Simulation summary

Crystal	Symmetry	Method	Energy of formation [eV per atom]
LaRhNP	P4/nmm	DFT (PBEsol)	-1.31
Os2PbSnBa2O12	C2	DFT (r2SCAN)	-1.70